| Crystal | Space group | System | Theory | Result |
|---|---|---|---|---|
| hexagonal Ag (elemental silver) | P6/mmm | - | PBE | lowest q = 0 optical phonon frequency ν_opt (minus sign if imaginary) -50.84 cm⁻¹ |
| LiNbO3-type zinc metagermanate | R3c | - | SevenNet-0 (machine-learned potential) | E_form -1.52 eV/atom |
| Hf3ZrN4 | C2/m | +2% uniaxial strain along [001] | PBEsol | mean density of states in a window of roughly ±0.2 eV centred on EF 0.303 states/eV per atom; elastic strain energy 5.015 meV per atom; uniaxial stress (+ tensile, − compressive) 7.030 GPa |
| rhombohedral Ge2 Si1 Ta1 | R3m | - | PBE | mean density of states in a window of roughly ±0.2 eV centred on EF 0.654 states/eV per atom; mean magnitude of the group velocity on the Fermi surface 2.911 10⁵ m/s |